Computed values

We ran PBEsol on RuZrS [F-43m] and found that its density of electronic states g(E) within roughly 0.2 eV on either side of the Fermi level is 0.100 states/eV per atom, its polycrystalline shear modulus in the Voigt-Reuss-Hill approximation is 48.62 GPa, its E_Hill is 133.0 GPa, its c11 is 222.7 GPa, its c12 is 139.5 GPa and its c44 is 53.97 GPa.
We ran PBEsol on MnCuZn6 [P4/mmm] (remark: doubtful: it relaxed to a cell whose proportions differ from the given one's by over 8%) and found that its density of electronic states g(E) within roughly 0.2 eV on either side of the Fermi level is 0.412 states/eV per atom, its spin polarization near E_F is -33.93 % and its max. atomic spin moment m_s is 2.945 μ_B.
We ran HSE06 on L12 Pt3Ti (remark: doubtful) and found that its density of electronic states g(E) within roughly 0.2 eV on either side of the Fermi level is 0.215 states/eV per atom.
When C15 Co2Ti ((110) in-plane biaxial strain of +1%) is calculated with HSE12, the density of electronic states g(E) within roughly 0.2 eV on either side of the Fermi level is 0.663 states/eV per atom, the total energy per atom referenced to zero strain is -5.093 meV/atom and the average of the two in-plane principal stresses (tension taken as positive) is 1.941 GPa.
We ran rev-vdW-DF2 on In2Mg [P-62m] (remark: doubtful) and found that its density of electronic states g(E) within roughly 0.2 eV on either side of the Fermi level is 0.461 states/eV per atom.
When W5AlTa4 [P4/mmm] ((001) in-plane biaxial strain of -1%) is calculated with r2SCAN, the density of electronic states g(E) within roughly 0.2 eV on either side of the Fermi level is 0.676 states/eV per atom, the total energy per atom referenced to zero strain is 4.121 meV/atom and the average of the two in-plane principal stresses (tension taken as positive) is -3.851 GPa.
We ran mBEEF on In2Ir3CoZr2 [C222] ((010) in-plane biaxial strain of +1%) and found that its density of electronic states g(E) within roughly 0.2 eV on either side of the Fermi level is 0.303 states/eV per atom.
We ran r2SCAN on Ti2WV2 [R-3m] and found that its density of electronic states g(E) within roughly 0.2 eV on either side of the Fermi level is 1.398 states/eV per atom, its direction-averaged ω_p is 4.761 eV, its ħω_p,ab is 5.165 eV, its bare c-axis plasma frequency ω_p,c is 3.829 eV, its ρ_0λ averaged over transport directions is 8.358 10⁻¹⁶ Ω m² and its bulk resistivity × MFP, basal plane is 6.991 10⁻¹⁶ Ω m².
When A15 Nb3Si is calculated with WC, the density of electronic states g(E) within roughly 0.2 eV on either side of the Fermi level is 1.337 states/eV per atom.
When SnHfSe2Te2 [C2/m] is calculated with r²SCAN+D3(BJ) (remark: doubtful: it relaxed to a cell whose proportions differ from the given one's by over 8%), the density of electronic states g(E) within roughly 0.2 eV on either side of the Fermi level is 0.303 states/eV per atom, the polycrystalline shear modulus in the Voigt-Reuss-Hill approximation is 12.79 GPa, the E_Hill is 32.85 GPa, the isotropic Poisson ratio (VRH) is 0.284, the longitudinal sound velocity v_l (polycrystalline) is 2.535 km s⁻¹ and the S-wave velocity of the polycrystalline material is 1.391 km s⁻¹.
We ran mBEEF on NbMn [Pm-3m] and found that its density of electronic states g(E) within roughly 0.2 eV on either side of the Fermi level is 0.325 states/eV per atom and its avg. Fermi velocity v_F is 7.268 10⁵ m/s.
We ran r2SCAN on FeAlSr6O2 [Fm-3m] (-1% strain applied along the [111] axis) and found that its density of electronic states g(E) within roughly 0.2 eV on either side of the Fermi level is 0.498 states/eV per atom, its spin polarization near E_F is -54.78 % and its max. atomic spin moment m_s is 2.772 μ_B.